{"compound": "SiH2FNH2···NH2(CH3)", "method": "B3LYP-D3(BJ)", "Δr(X–H) of the donor [pm]": 1.30}